Computed values

C10H6BrN3S (P-1, no. 2) by r2SCAN+rVV10 => Vzz at the S nucleus 18.4 ×10²¹ V/m², ηQ(S) 0.77, magnitude of CQ(S) 30.9 MHz, highest-frequency S NQR line 16.9 MHz, Vzz at the Br nucleus 79.8 ×10²¹ V/m², ηQ(Br) 0.02
silver bismuth oxide (AgBiO2) (P2_1/m, no. 11) by r2SCAN+rVV10 => Vzz at the Ag nucleus -21.8 ×10²¹ V/m², ηQ(Ag) 0.02, Vzz at the Bi nucleus -53.3 ×10²¹ V/m², ηQ(Bi) 0.44, magnitude of CQ(Bi) 544 MHz, highest-frequency Bi NQR line 89.2 MHz
PdPtAg14 (Amm2) by r²SCAN => Vzz at the Pd nucleus -3.29 ×10²¹ V/m², ηQ(Pd) 0.34, magnitude of CQ(Pd) 52.5 MHz, highest-frequency Pd NQR line 15.4 MHz
potassium thallium bromide (K5TlBr6) (C2/m, no. 12) by r2SCAN+rVV10 => Vzz at the Tl nucleus 0.106 ×10²¹ V/m², ηQ(Tl) 0.47